Simulation summary

chromium monophosphide in Pnma, orthorhombic
functional: DFT (r2SCAN)
phonon band center: 270 cm-1
θ_D (from mean phonon frequency): 517 K
widest gap in the phonon density of states: 0 cm-1
zero-point vibrational energy: 50.1 meV/atom
mass-specific isochoric heat capacity at 298 K: 0.518 kJ/(kg K)

strontium lanthanum molybdenum oxide Sr2LaMoO6 in P21/c, monoclinic
functional: r2SCAN+U
strontium phonon band centre: 128 cm-1
lanthanum phonon band centre: 140 cm-1
molybdenum phonon band centre: 245 cm-1
oxygen phonon band centre: 360 cm-1